Computed values

compound & method & remark & result \\
\hline
tetragonal MoO2(100)/cubic ScRh3(111) & r²SCAN+rVV10 & - & work of separation 2.98 J/m²; shortest distance across 2.08 Å; contact potential 1.86 eV \\
trigonal Si3N4(10-10)/hexagonal WC(10-11) & r²SCAN+rVV10 & this method missed its lab check & static permittivity of the film along the normal 7.85 \\
Cu3Au(111) on CaCO3(10−14) (calcite structure) & r²SCAN+rVV10 & - & spacing 2.24 Å \\
cubic PdCu3(100)/cubic Ir2P(100) & r²SCAN+rVV10 & - & work of separation 4.37 J/m²; shortest distance across 2.52 Å; contact potential -0.39 eV \\